Crystal & Symmetry & Case & Theory & Remark & Result \\
\hline
tetragonal YRu2Zn2C & P4/mmm & neutral zinc self-interstitial, 24-atom cell, from the pure elements & r2SCAN+D3(BJ)-ATM+SOC & - & formation enthalpy 2.53 eV \\
orthorhombic ZrPd2Si2 & Cmc21 & neutral zirconium-site vacancy, 30-atom cell & r2SCAN & - & mean outward NN displacement Δr around the defect -0.015 angstrom; displacement d_max of the most displaced host atom 0.087 angstrom \\
tetragonal Fe2NiW & P4/mmm & - & PBEsol & - & formation energy referenced to the Pm-3m phases of Fe3W and Ni3W -75.27 meV per atom \\
anti-ThCr2Si2-type La2BiO2 & - & calcium incorporated on the bismuth sublattice, 1 in 5 & r2SCAN+SOC & - & density of electronic states g(E) within roughly 0.4 eV on either side of the Fermi level 0.094 states/eV per atom \\
tetragonal Sc3Rh2Pt & P4/mmm & titanium incorporated on the scandium sublattice (next to 4 Pt and 4 Rh), 3.7% Ti & r2SCAN & doubtful: the k-mesh, or the interpolation on it, may be too coarse & lattice constant a 3.268 angstrom; cell length c 9.483 angstrom \\
cubic Nb2F5 & Im-3m & neutral fluorine-site vacancy (site 2 of 2), 42-atom cell & PBEsol & doubtful: the average over energy may be far from the value at the Fermi level itself, and can even change the other way & density of electronic states g(E) within roughly 0.4 eV on either side of the Fermi level 0.187 states/eV per atom \\
monoclinic Hf2PtS3Se3 & Cm & isolated sheet, 2 layers & HISS & - & computed smallest direct gap 1.876 eV; reciprocal of the direction-averaged inverse hole effective mass 0.323 m₀ \\
Na2TaVSe4 & P-6m2 & - & HSE06 & doubtful: the gap is so narrow that the bands may be crossed or inverted & computed band gap 0.02 eV \\
Ta4MoWO12 & C2/m & - & PBEsol & doubtful & atomic volume 11.3 Å³ per atom \\
monoclinic CoS2Cl2 & C2/m & (001) surface plane, 13.9 Å film & r2SCAN & doubtful: a missing or small moment may come from starting with too little spin, or none & electron work function 6.04 eV \\
tetragonal Ba2Sc2Sb2P & I4/mmm & - & TASK & - & density of electronic states g(E) within roughly 0.2 eV on either side of the Fermi level 0.563 states/eV per atom \\
rhombohedral K2AgNiBr6 & R-3 & - & LDA & - & net magnetization 0.00 μ_B/atom \\
orthorhombic Ir4Mg3Si & Fmmm & - & HSE06 & - & computed band gap 0.00 eV \\
trigonal ordered Ga0.5Al0.5As & P-3m1 & (11-20) surface plane, 9.4 Å film & r2SCAN+rVV10+SOC & doubtful: the cell's symmetry or starting geometry may have kept it from a lower structure & density of electronic states g(E) within roughly 0.2 eV on either side of the Fermi level 0.320 states/eV per atom \\
LaHfAu2Ga2 & P-6m2 & (11-20) surface, 4.4 Å film & HSE06 & - & computed band gap 0.00 eV \\
monoclinic Mg2Cd2Zn4Te5Se3 & Pm & - & SOGGA & - & computed band gap 0.72 eV \\
monoclinic ZrSn2PtSe8 & C2 & - & r2SCAN & - & reciprocal of the direction-averaged inverse hole effective mass 0.449 m₀ \\
tetragonal CaRuO4 & I41/amd & magnesium incorporated on the calcium sublattice, 1 in 6 & r2SCAN & - & lattice constant a 7.294 angstrom; cell length c 6.465 angstrom; average distance from the dopant site to its 8 nearest neighbors 2.331 angstrom; change in average atomic volume -2.587 % \\
tetragonal Ge3Si2C & I-4m2 & - & LDA & doubtful: it includes the strain energy of another functional's geometry & formation enthalpy 0.40 eV per atom \\
orthorhombic SrMg2Rh & Cmcm & - & r2SCAN & - & atomic volume 24.5 Å³ per atom \\
E-phase TiNiSi & - & neutral silicon-on-nickel antisite defect, 24-atom cell & r2SCAN+rVV10 & - & density of electronic states g(E) within roughly 0.4 eV on either side of the Fermi level 0.536 states/eV per atom \\
rhombohedral Hf2ZrNbN4 & R-3m & (11-20) surface plane, 4.7 Å film & LDA & - & electron work function 3.47 eV \\
tetragonal WIr2Al & P4/mmm & (110) surface plane, 10.0 Å film & HSE06 & doubtful: it includes the strain energy of another functional's geometry & surface energy 3.26 J/m^2 \\
monoclinic CaBiO3 & P21/c & - & r2SCAN+D3(BJ) & - & atomic volume 14.2 Å³ per atom \\